Simulation summary

1. LuRe2 (P63/mmc), r2SCAN structure: PBEsol + Boltzmann transport with a constant mean free path (remark: not checked against measurements) transverse ordinary magnetoresistance Δρ/ρ_0 (three-axis mean, B × mean free path = 100 T·nm) 2.1 %, transverse ordinary magnetoresistance Δρ/ρ_0 (three-axis mean, B × mean free path = 1000 T·nm) 51 %, longitudinal orbital MR ratio [ρ(B) − ρ(0)]/ρ(0) at Bℓ = 100 T nm, three-axis mean 0.78 %, longitudinal orbital MR ratio [ρ(B) − ρ(0)]/ρ(0) at Bℓ = 1000 T nm, three-axis mean 10 %
2. In-Ga-O in the amorphous phase (In:Ga at. ratio 1:2), Ga atom (neighbours O at 1.80, 1.86, 1.87 and 1.87 Å; nearest metal Ga at 3.13 Å; 4.53 Å from the defect) at an O vacancy (charge +1; the missing O was bonded to 3 Ga; nearest metals Ga at 1.8 Å, Ga at 2.3 Å, Ga at 2.7 Å, Ga at 2.9 Å and Ga at 3.0 Å): HSE06 on r²SCAN geometries (remark: not checked against measurements; a learned potential made the glass; it may ionize in a larger cell; this method's Ga and In couplings were 30 to 70% too small in two measured radicals; the isotropic part lacks core polarization; this form is never the stable one in HSE06) isotropic ⁶⁹Ga hyperfine interaction A_iso 108 MHz, ⁶⁹Ga hyperfine tensor eigenvalue closest to zero 105 MHz, intermediate-magnitude principal value of the ⁶⁹Ga hyperfine tensor 106 MHz, largest-magnitude principal value of the ⁶⁹Ga hyperfine tensor 114 MHz
3. CaNiGeH (P4/nmm), r2SCAN-optimized geometry: HSE06 + Boltzmann transport with a constant mean free path (remark: the same calculation in r2SCAN missed its lab check; so anisotropic that a polycrystal's value can lie far from the mean) Hall carrier density at 295 K from the absolute value of the average Hall coefficient 1.73 ×10²² cm⁻³, Hall mobility per nanometre of carrier mean free path (T = 295 K) 2.28 cm²/Vs
4. CaF₂ (Fm-3m), CaF2-type, under uniaxial tensile stress along [111]: DFT (r2SCAN) length of the most stretched Ca–F bond at 0% tensile strain 2.353 Å, length of the most stretched Ca–F bond at 1% tensile strain 2.372 Å, length of the most stretched Ca–F bond at 2.5% tensile strain 2.400 Å, length of the most stretched Ca–F bond at 5% tensile strain 2.453 Å, length of the most stretched Ca–F bond at 7.5% tensile strain 2.511 Å, length of the most stretched Ca–F bond at 10% tensile strain 2.572 Å
5. initially bare TiN(100), then modified (added F: 22.4 per nm²), recoil ejection of F from the surface, kick along the outward normal to the F atom, which has 1 F-Ti bond to the surface and is outermost, 0.71 nm² cell at 0 K, one trajectory after a recoil of 5.929 eV: r²SCAN molecular dynamics height gained by the fluorine atom after 7.34 fs 0.53 Å, height gained by the fluorine atom after 16.66 fs 1.06 Å, height gained by the fluorine atom after 29.38 fs 1.59 Å, height gained by the fluorine atom after 42.86 fs 2.02 Å, height gained by the fluorine atom after 59.7 fs 2.50 Å
6. NaTl-type LiGa: RPBE + Boltzmann transport with electron-phonon scattering (remark: the same calculation in r2SCAN missed its lab check) phonon-limited electrical resistivity at 295 K 34.7 micro-ohm cm, electron mean free path at 295 K, ρλ/ρ_ph 9.59 nm
7. amorphous InGaZnO4 (cooled at 270 K/ps), Ga atom (neighbours O at 1.86, 1.92, 1.93 and 2.20 Å; H at 1.59 Å; nearest metal Zn at 2.94 Å; 1.59 Å from the defect) at interstitial H (charge -1; as H on metal; nearest metals Ga at 1.6 Å, Zn at 2.3 Å, Zn at 2.5 Å, In at 3.1 Å and Ga at 3.1 Å): LAK on r²SCAN geometries (remark: such values missed their lab check; a learned potential made the glass; usually not the lowest form at this charge) ⁷¹Ga NMR quadrupolar coupling parameter C_Q -25.9 MHz, quadrupolar asymmetry parameter η_Q 0.53
8. shorted ZrO₂-based FeCAP (Pca21 phase, (111) orientation) with CoSi₂(111) electrodes terminated by silicon, 6 cation planes thick, fluorite-type CoSi2 strained to fit the film, abrupt single-domain model, polarization counted from cubic fluorite, planes counted from the interface that the polarization points away from: r²SCAN+rVV10 (remark: not checked against measurements) local cation–anion polar displacement normal to the interface at cation plane 1 0.14 Å, local cation–anion polar displacement normal to the interface at cation plane 2 0.18 Å, local cation–anion polar displacement normal to the interface at cation plane 3 0.17 Å, local cation–anion polar displacement normal to the interface at cation plane 4 0.17 Å, local cation–anion polar displacement normal to the interface at cation plane 5 0.18 Å, local cation–anion polar displacement normal to the interface at cation plane 6 0.22 Å
9. amorphous Al₂O₃ with 7.2 F atoms/nm², surface Al atom (bonded to 3 O, and to F of the adsorbate; 2.8 Å below the adsorbate-free surface's top heavy atom) beside reacted XeF2 (split into Xe (with no bond to the surface) and 2 × F (on Al)), surface coverage 0.90 nm⁻²: r²SCAN ΔSCF on r²SCAN+rVV10 geometries (remark: its lab check passed, but had no case like this; one small patch, and a learned potential made the glass; the surface is metastable, as it has a lower form; other products may be lower) binding energy offset of the aluminum 2p3/2 photoemission peak from the substrate's own peak 1.01 eV, Al 2p3/2 CLS in the initial-state approximation, relative to the substrate peak 0.72 eV, final-state contribution to the Al 2p3/2 core-level shift relative to the substrate peak 0.29 eV
10. Ga-Zn-O in the amorphous phase (Ga:Zn at. ratio 2:1), Zn atom (bonded to 4 O; 2.60 Å from the defect) at interstitial H (charge -1; as a hydroxyl; nearest metals Zn at 2.6 Å, Zn at 2.6 Å, Zn at 2.6 Å, Zn at 2.7 Å and Zn at 2.7 Å): DFT (r2SCAN) (remark: such values missed their lab check; a learned potential made the glass; metals trap two of the electrons, and in HSE06 such forms are almost never as stable as charge +1; includes a lasting rearrangement of the glass) zinc-67 quadrupolar coupling C_Q -35.4 MHz, quadrupolar asymmetry parameter η_Q 0.39
11. the reaction MoOCl4* → MoOCl3* + Cl* on Mo(321) precovered with 10.8 O per nm², 1.11 nm² cell: r²SCAN+rVV10//rev-vdW-DF2 (remark: the same calculation in rev-vdW-DF2 missed its lab check on clean surfaces' barriers; the layer rearranges into a higher form than its reference, and a lower one may exist; it may split as it lands; the barrier may be too high, as the path starts above the reactants' lowest state) E_TS − E_IS, with the adsorbed reactant as initial state 0.88 eV
12. NbAs (I4₁md), free-standing 1.18 nm thick (001) film, 8-atomic-layer asymmetric slab, ordered F adsorption on the Nb-terminated top side at 8.3 × 10¹⁴ atoms/cm², 300 K, conduction along the low-conductance in-plane <100> axis: PBEsol on rescaled r²SCAN geometries (remark: not checked against measurements) width-normalised Sharvin conductance G_Sh/W 3.77 G₀/nm, area-specific ballistic conductance G_bal/A 0.250 ×10¹⁵ S/m², ballistic conductance per area normalized to the bulk value 4.60, conductivity ratio σ/σ_bulk assuming equal, constant relaxation times 2.75, G_bal/G_bal,clean along the same crystal direction 0.684
13. bare Cu(111), Br atom (bonded to Ti, and to 2 Cu of the surface; one of 2 alike) of intact adsorbed TiBr4, coverage 1.14 per nm²: r²SCAN+rVV10 Br–Ti bond length 2.56 Å, Br–Cu bond length to the surface 2.67 Å, height relative to the topmost heavy atom of the surface before adsorption 2.4 Å
14. polar dissociation of an isolated Al(SiH₃)₃ molecule to Al(SiH₃)₂⁺ and SiH₃⁻ by electron impact: CCSD(T)//ωB97X-D3(BJ) (remark: not checked against measurements) thermochemical onset at 0 K 7.86 eV
15. polar orthorhombic (Pca21) HfO₂ with Ca on 3.12% of the cation sites and compensating vacancies on 1.56% of the O sites, biaxially strained (+3%) (111) film, single Hf₃₁CaO₆₃ SQS, coherent polarization reversal, O-crossing path through Pbcm (cation planes traversed): r²SCAN+rVV10 (remark: this method missed its lab check; real films switch at far lower fields) intrinsic coercive field for forward switching, from the steepest slope of the energy path 19.0 MV/cm, intrinsic E_c from the steepest slope of the path (backward) 17.7 MV/cm
16. amorphous In-Ga oxide (In:Ga = 3:1), O atom (bonded to 2 In and 1 Ga at 1.87 to 2.17 Å), defect-free, quenched sample 3: r²SCAN with semicore states (remark: such values missed their lab check; a learned potential made the glass) ¹⁷O quadrupolar coupling constant C_Q 5.54 MHz